Task: estimate the HSE06 hybrid DFT result for La2RhIrGe2 [Pmc21, No. 26].
Answer: calculated band gap Eg 0.0 eV

Q: What does r2SCAN meta-GGA give for LaY2Co2B2N3 [I4/mmm, No. 139]?
A: The calculated band gap Eg is 0.0 eV.